Relaxed structures from a DFT study of Ni on In's site at the In core of the 90° Shockley partial in InP (F-43m)

They can include metastable forms and reference structures, such as a clean host or a free molecule. Learned potentials proposed many of the starting structures, and made any amorphous part.

The defect in the dipole's cell (In287NiP288, charge -1, net moment 2 μB), relaxed in r2SCAN:
576
Lattice="20.4103 -20.5032 0.021 22.9027 20.5032 -0.0398 0 0 16.707" pbc="T T T"
P 11.418 -10.658 0.024
P 18.673 -10.674 0.006
P 21.134 -7.26 0.004
P 28.302 -7.271 0.002
In 23.542 -6.399 0.001
In 30.702 -6.437 0.023
In 9.008 -6.241 0.018
P 30.78 -3.869 0.009
P 37.695 -3.931 -0.001
P 23.689 -3.837 -0.004
In 3.986 -2.979 0.003
In 18.901 -2.987 -0.003
P 19.357 -0.454 -0.009
In 1.114 0.426 0.001
In 8.244 0.391 0.013
P 36.877 2.938 -0.007
P 22.072 2.99 -0.011
In 17.367 3.891 -0.004
In 24.487 3.871 -0.013
P 17.439 6.437 0.004
P 24.606 6.428 -0.006
P 31.884 6.367 0.039
In 19.828 7.279 -0.004
In 27.027 7.285 0
In 34.307 7.266 -0.006
P 12.648 9.781 -0.013
P 19.843 9.831 0.003
P 27.073 9.848 -0.006
In 15.041 10.618 0.032
In 22.239 10.695 -0.009
In 29.495 10.731 0.008
P 22.189 13.253 -0.015
P 29.492 13.297 -0.014
In 17.392 14.022 -0.004
In 24.596 14.11 -0.021
In 19.642 17.493 -0.032
P 3.534 -0.442 0.061
In 31.866 3.789 0.113
P 15.007 13.169 0.088
In 14.524 0.577 0.179
In 33.183 -3.09 0.288
P 33.93 -0.617 0.902
In 12.014 0.479 1.401
P 36.003 -0.629 1.743
P 12.668 -3.688 1.77
In 12.681 -6.24 2.028
In 15.188 -2.96 2.042
P 30.049 -0.499 2.006
In 25.382 0.446 1.991
In 40.849 0.45 2.038
P 11.409 2.961 1.999
In 6.76 3.885 2.024
In 13.76 3.898 2.043
In 9.066 7.269 2.029
In 23.234 17.511 2.047
P 22.84 20.057 2.044
P 17.623 -17.505 2.089
In 20.037 -16.647 2.093
P 19.911 -14.093 2.093
P 27.082 -14.067 2.065
In 15.03 -13.256 2.099
In 22.319 -13.241 2.091
P 15.034 -10.68 2.094
P 22.284 -10.683 2.089
P 29.448 -10.688 2.077
In 31.858 -9.908 2.088
In 17.46 -9.816 2.097
In 24.684 -9.824 2.089
In 10.22 -9.734 2.113
P 31.844 -7.367 2.093
P 17.513 -7.253 2.101
P 24.719 -7.267 2.087
P 10.246 -7.157 2.098
In 19.936 -6.402 2.094
In 27.119 -6.426 2.085
P 27.224 -3.866 2.076
P 5.274 -3.797 2.09
P 20.088 -3.841 2.095
In 36.514 -3.143 2.102
In 22.511 -2.968 2.079
In 29.62 -3.041 2.094
In 7.733 -2.913 2.068
P 15.885 -0.467 2.102
P 22.943 -0.427 2.057
In 4.804 0.425 2.117
In 18.25 0.413 2.102
P 4.392 2.973 2.067
P 18.502 2.974 2.081
P 25.708 2.994 2.062
In 35.544 3.728 2.08
In 20.892 3.85 2.082
In 28.161 3.831 2.072
P 35.507 6.323 2.069
P 13.831 6.443 2.081
P 21.006 6.409 2.085
P 28.246 6.399 2.081
In 16.233 7.244 2.092
In 23.406 7.284 2.083
In 30.678 7.255 2.13
P 16.242 9.795 2.115
P 23.444 9.844 2.081
P 30.712 9.835 2.095
In 18.632 10.655 2.093
In 25.856 10.709 2.079
P 18.586 13.21 2.094
P 25.827 13.27 2.069
In 20.973 14.085 2.075
In 28.248 14.147 2.067
P 20.842 16.642 2.057
In 34.225 -6.545 2.222
P 7.254 -0.379 2.23
P 33.033 2.886 2.251
P 34.166 -4.005 2.409
In 32.351 0.418 2.651
P 12.322 -0.441 3.834
In 11.668 -2.921 4.011
In 28.828 0.43 4.038
In 37.085 0.429 3.993
P 13.858 -7.173 4.15
P 26.444 -0.44 4.13
P 39.564 -0.437 4.056
In 1.143 0.432 4.145
P 14.92 2.962 4.118
P 36.848 2.972 4.149
P 7.872 3.098 4.139
In 39.289 3.843 4.131
In 10.27 3.91 4.09
P 10.257 6.459 4.115
P 24.458 16.655 4.135
In 19.641 17.526 4.132
P 21.228 -17.519 4.18
In 23.632 -16.664 4.179
P 16.274 -14.101 4.181
P 23.505 -14.108 4.179
In 25.902 -13.256 4.17
In 18.696 -13.243 4.18
P 11.421 -10.671 4.193
P 18.675 -10.684 4.18
P 25.853 -10.702 4.175
In 28.25 -9.879 4.17
In 13.833 -9.751 4.173
In 21.088 -9.829 4.178
P 21.137 -7.27 4.177
P 28.248 -7.335 4.176
In 30.66 -6.598 4.188
In 16.304 -6.356 4.186
In 23.541 -6.403 4.173
In 9.044 -6.227 4.185
P 30.64 -4.073 4.167
P 37.705 -3.905 4.204
P 16.409 -3.795 4.174
P 23.68 -3.846 4.167
P 9.077 -3.627 4.186
In 3.971 -2.987 4.165
In 18.874 -2.967 4.173
In 26.085 -2.987 4.162
P 3.547 -0.445 4.163
P 19.351 -0.435 4.229
In 14.709 0.387 4.177
In 21.78 0.434 4.175
P 29.356 2.95 4.183
P 22.084 2.986 4.164
In 17.305 3.824 4.159
In 24.5 3.858 4.154
P 17.407 6.385 4.179
P 24.617 6.421 4.164
P 31.879 6.358 4.242
In 19.801 7.247 4.171
In 34.31 7.249 4.163
In 12.651 7.273 4.165
In 27.035 7.287 4.166
P 12.641 9.817 4.173
P 19.831 9.805 4.176
P 27.084 9.855 4.164
In 15.049 10.606 4.21
In 22.226 10.68 4.169
In 29.507 10.745 4.173
P 22.182 13.238 4.162
P 29.516 13.322 4.156
In 17.394 14.04 4.188
In 24.587 14.099 4.154
In 31.849 3.78 4.332
P 15.027 13.148 4.264
In 8.36 0.576 4.364
In 32.926 -3.127 4.489
P 32.252 -0.637 5.128
In 10.848 0.563 5.632
P 30.173 -0.633 5.949
P 36.121 -0.502 6.137
In 40.822 0.435 6.146
In 29.579 -3.128 6.24
In 7.628 -2.925 6.247
In 25.353 0.46 6.246
P 11.429 3.02 6.165
In 13.816 3.843 6.22
In 20.884 3.837 6.248
In 28.127 3.858 6.245
P 13.834 6.404 6.237
In 9.069 7.261 6.217
P 25.807 13.246 6.242
In 20.976 14.094 6.247
In 28.226 14.109 6.237
P 20.842 16.655 6.223
In 23.235 17.524 6.22
P 22.852 20.074 6.189
P 17.599 -17.515 6.263
In 20.021 -16.66 6.266
P 19.9 -14.102 6.272
P 27.081 -14.071 6.273
In 22.311 -13.251 6.269
In 15.071 -13.213 6.271
P 22.275 -10.691 6.27
P 29.451 -10.692 6.259
P 15.05 -10.649 6.259
In 31.854 -9.887 6.287
In 10.221 -9.757 6.281
In 17.476 -9.808 6.267
In 24.674 -9.832 6.261
P 17.527 -7.25 6.26
P 24.704 -7.276 6.265
P 31.845 -7.344 6.299
P 10.234 -7.175 6.278
In 27.107 -6.454 6.267
In 19.948 -6.4 6.264
In 12.676 -6.293 6.266
P 27.186 -3.898 6.263
P 5.209 -3.842 6.259
P 20.092 -3.844 6.253
P 12.733 -3.713 6.25
In 36.508 -3.051 6.276
In 22.515 -2.977 6.257
In 15.237 -2.921 6.296
P 6.996 -0.438 6.306
P 22.948 -0.438 6.261
In 4.629 0.42 6.29
In 18.109 0.425 6.305
P 4.381 2.979 6.256
P 18.48 2.973 6.254
P 25.688 3.004 6.254
In 35.637 3.85 6.279
In 6.758 3.88 6.254
P 20.999 6.399 6.257
P 28.233 6.417 6.262
P 35.555 6.409 6.255
In 16.227 7.237 6.269
In 23.402 7.268 6.251
In 30.664 7.274 6.307
P 16.242 9.79 6.296
P 23.435 9.828 6.255
P 30.703 9.845 6.27
In 18.635 10.645 6.265
In 25.848 10.687 6.252
P 18.596 13.198 6.265
In 34.236 -6.535 6.367
P 15.651 -0.381 6.409
P 33.217 2.942 6.432
P 34.191 -3.989 6.486
In 33.842 0.466 6.822
P 10.578 -0.441 8.019
In 29.123 0.436 8.193
In 37.36 0.406 8.17
In 25.896 -13.207 8.347
In 28.279 -9.831 8.347
P 13.891 -7.223 8.339
In 26.092 -2.962 8.345
In 11.276 -2.911 8.265
P 19.357 -0.453 8.344
P 39.746 -0.453 8.278
P 26.638 -0.434 8.261
In 21.759 0.439 8.329
P 36.876 2.939 8.347
P 7.932 2.975 8.319
P 22.069 2.989 8.342
P 29.389 2.977 8.312
P 14.998 3.098 8.333
In 10.295 3.878 8.267
In 17.372 3.894 8.347
In 24.484 3.865 8.34
In 39.291 3.86 8.326
P 10.255 6.429 8.3
P 24.599 6.421 8.347
In 12.656 7.238 8.324
In 19.831 7.279 8.349
In 34.307 7.26 8.348
P 12.649 9.783 8.339
P 27.055 9.83 8.348
In 22.238 10.694 8.344
P 22.186 13.252 8.338
P 29.443 13.251 8.339
In 17.394 14.023 8.349
In 24.593 14.107 8.332
P 24.459 16.663 8.313
In 19.646 17.493 8.321
P 21.217 -17.522 8.357
In 23.617 -16.661 8.36
P 16.276 -14.084 8.366
P 23.51 -14.1 8.357
In 18.699 -13.233 8.363
P 11.416 -10.663 8.378
P 18.671 -10.672 8.363
P 25.872 -10.656 8.35
In 13.843 -9.789 8.358
In 21.086 -9.819 8.358
P 21.132 -7.258 8.36
P 28.303 -7.273 8.355
In 8.958 -6.362 8.37
In 16.33 -6.391 8.355
In 23.541 -6.398 8.356
In 30.702 -6.438 8.376
P 30.78 -3.869 8.363
P 37.697 -3.93 8.352
P 8.853 -3.81 8.364
P 16.473 -3.838 8.352
P 23.683 -3.836 8.353
In 3.973 -2.978 8.356
In 18.916 -2.987 8.354
P 3.534 -0.441 8.414
In 1.112 0.426 8.353
In 8.189 0.396 8.38
P 17.441 6.44 8.357
P 31.883 6.364 8.393
In 27.019 7.27 8.353
P 19.843 9.832 8.357
In 15.042 10.62 8.385
In 29.476 10.691 8.361
P 15.008 13.171 8.441
In 14.541 0.582 8.546
In 31.865 3.786 8.467
In 33.183 -3.09 8.642
P 33.931 -0.617 9.255
In 12.052 0.579 9.82
P 36.004 -0.629 10.096
P 12.737 -3.709 10.321
In 25.381 0.445 10.345
P 17.623 -17.505 10.443
In 20.036 -16.647 10.447
P 19.911 -14.093 10.447
P 27.083 -14.067 10.42
In 22.319 -13.241 10.444
P 22.284 -10.683 10.442
P 29.45 -10.693 10.432
In 31.859 -9.909 10.441
In 24.684 -9.823 10.442
P 31.845 -7.367 10.446
P 24.719 -7.267 10.441
In 27.119 -6.427 10.439
In 12.675 -6.284 10.399
P 27.224 -3.866 10.43
In 22.505 -2.968 10.439
In 29.62 -3.042 10.447
In 15.263 -2.935 10.426
P 30.049 -0.499 10.36
P 22.941 -0.428 10.412
In 40.849 0.449 10.392
P 4.392 2.974 10.422
P 11.425 3.028 10.362
P 18.504 2.979 10.436
P 25.706 2.993 10.416
In 35.545 3.729 10.435
In 28.16 3.828 10.427
In 6.76 3.886 10.385
In 13.786 3.931 10.401
In 20.894 3.851 10.437
P 35.506 6.325 10.425
P 21.005 6.41 10.439
P 28.243 6.395 10.436
P 13.84 6.468 10.434
In 9.07 7.263 10.386
In 16.244 7.256 10.447
In 23.404 7.281 10.438
P 23.439 9.841 10.436
In 18.637 10.66 10.447
In 25.85 10.702 10.436
P 18.588 13.214 10.448
P 25.816 13.263 10.425
In 20.976 14.086 10.43
In 28.235 14.131 10.433
P 20.844 16.643 10.412
In 23.236 17.512 10.405
P 22.841 20.058 10.398
In 15.028 -13.25 10.457
P 15.028 -10.67 10.461
In 10.217 -9.75 10.473
In 17.458 -9.814 10.454
P 10.232 -7.17 10.46
P 17.509 -7.249 10.463
In 19.934 -6.399 10.451
P 5.226 -3.813 10.458
P 20.078 -3.838 10.463
In 36.516 -3.143 10.455
In 7.656 -2.919 10.5
P 15.9 -0.446 10.472
In 4.788 0.426 10.481
In 18.269 0.42 10.462
In 30.677 7.248 10.486
P 16.246 9.804 10.469
P 30.707 9.826 10.451
In 34.226 -6.545 10.576
P 7.239 -0.379 10.598
P 33.032 2.887 10.605
P 34.167 -4.005 10.762
In 32.351 0.418 11.004
P 12.312 -0.428 12.211
In 37.086 0.429 12.346
P 39.564 -0.437 12.409
In 28.828 0.43 12.393
P 21.228 -17.519 12.533
In 23.631 -16.662 12.535
P 16.275 -14.1 12.535
P 23.506 -14.107 12.532
In 25.903 -13.257 12.525
In 18.697 -13.243 12.533
P 18.675 -10.684 12.534
P 25.854 -10.702 12.528
In 28.252 -9.881 12.523
In 21.088 -9.829 12.531
In 13.826 -9.731 12.542
P 21.137 -7.27 12.531
P 28.249 -7.336 12.528
P 13.841 -7.146 12.542
In 30.661 -6.599 12.541
In 23.541 -6.403 12.527
In 16.294 -6.349 12.546
P 30.641 -4.073 12.52
P 23.68 -3.846 12.522
In 18.859 -2.965 12.547
In 26.085 -2.987 12.516
In 11.661 -2.9 12.537
P 3.541 -0.447 12.526
P 26.444 -0.439 12.484
In 1.139 0.432 12.503
In 21.782 0.434 12.532
P 29.356 2.95 12.538
P 14.921 2.966 12.474
P 22.084 2.987 12.52
P 36.848 2.972 12.503
P 7.877 3.09 12.493
In 17.306 3.825 12.518
In 39.289 3.844 12.484
In 10.273 3.905 12.472
In 24.5 3.858 12.509
P 17.408 6.386 12.534
P 24.617 6.421 12.519
P 10.259 6.456 12.476
In 19.802 7.248 12.527
In 12.651 7.276 12.523
In 27.035 7.287 12.52
In 34.311 7.252 12.52
P 12.641 9.819 12.528
P 19.831 9.805 12.531
P 27.083 9.854 12.519
In 22.227 10.679 12.525
In 29.506 10.745 12.531
P 22.181 13.238 12.518
P 29.514 13.322 12.515
In 17.395 14.041 12.542
In 24.586 14.099 12.514
P 24.454 16.654 12.498
In 19.641 17.526 12.487
P 11.42 -10.667 12.555
In 9.04 -6.222 12.558
P 37.705 -3.905 12.558
P 16.386 -3.788 12.58
P 9.068 -3.623 12.555
In 3.965 -2.988 12.55
P 19.355 -0.436 12.59
In 14.703 0.389 12.551
P 31.88 6.359 12.599
In 15.049 10.607 12.565
P 15.027 13.149 12.618
In 8.366 0.567 12.735
In 31.849 3.781 12.687
In 32.927 -3.127 12.842
P 32.253 -0.637 13.481
In 10.841 0.525 14.049
P 30.174 -0.633 14.303
P 36.121 -0.502 14.491
In 40.821 0.434 14.5
P 11.428 2.996 14.54
P 22.85 20.074 14.546
P 17.599 -17.516 14.615
In 20.02 -16.66 14.62
P 19.901 -14.103 14.624
P 27.082 -14.073 14.627
In 22.311 -13.251 14.622
In 15.071 -13.211 14.623
P 22.276 -10.692 14.622
P 29.45 -10.691 14.614
P 15.05 -10.647 14.614
In 31.853 -9.888 14.643
In 17.476 -9.805 14.62
In 24.675 -9.832 14.613
In 10.222 -9.735 14.641
P 24.705 -7.277 14.618
P 10.239 -7.158 14.642
P 17.525 -7.249 14.613
In 27.107 -6.454 14.619
In 19.945 -6.401 14.617
P 27.188 -3.899 14.615
P 5.244 -3.829 14.625
P 20.094 -3.846 14.612
In 29.581 -3.128 14.593
In 36.507 -3.051 14.63
In 22.515 -2.976 14.612
P 22.95 -0.438 14.617
In 4.634 0.424 14.649
In 25.354 0.461 14.601
P 4.382 2.983 14.609
P 18.479 2.971 14.611
P 25.689 3.006 14.608
In 13.811 3.837 14.578
In 20.882 3.837 14.604
In 6.762 3.876 14.609
In 28.128 3.862 14.599
In 35.637 3.851 14.633
P 13.831 6.4 14.592
P 21.001 6.4 14.613
P 28.235 6.422 14.617
P 35.556 6.41 14.609
In 16.225 7.235 14.624
In 9.068 7.261 14.574
In 23.403 7.27 14.606
P 23.44 9.831 14.61
P 30.708 9.854 14.626
In 18.633 10.644 14.619
In 25.853 10.693 14.608
P 18.595 13.197 14.62
P 25.817 13.252 14.599
In 20.975 14.094 14.602
In 28.236 14.124 14.603
P 20.839 16.654 14.579
In 23.231 17.523 14.581
P 31.845 -7.344 14.654
In 34.236 -6.535 14.721
In 12.654 -6.193 14.658
In 7.687 -2.918 14.673
In 15.124 -2.929 14.694
P 6.993 -0.437 14.669
In 18.102 0.421 14.663
In 30.666 7.283 14.663
P 16.241 9.787 14.651
P 34.19 -3.99 14.839
P 12.588 -3.617 14.836
P 15.651 -0.395 14.767
P 33.218 2.943 14.786
In 33.842 0.466 15.176
P 10.55 -0.662 16.347
In 29.125 0.437 16.546
In 37.359 0.405 16.524
P 39.745 -0.453 16.633
P 26.64 -0.433 16.615
In 10.296 3.879 16.632
P 21.217 -17.521 16.71
In 23.618 -16.66 16.713
P 16.278 -14.087 16.716
P 23.51 -14.099 16.71
In 18.7 -13.234 16.715
In 25.896 -13.207 16.699
P 25.872 -10.656 16.703
In 13.841 -9.777 16.707
In 21.087 -9.821 16.71
In 28.277 -9.828 16.699
P 13.888 -7.217 16.685
In 16.322 -6.385 16.706
P 16.462 -3.836 16.699
P 9.105 -3.679 16.7
In 26.096 -2.962 16.697
Ni 11.294 -2.843 16.692
In 21.757 0.44 16.684
P 7.937 2.97 16.671
P 29.391 2.979 16.665
P 14.995 3.092 16.688
In 39.292 3.858 16.678
P 10.256 6.429 16.656
In 12.656 7.235 16.681
P 24.467 16.666 16.667
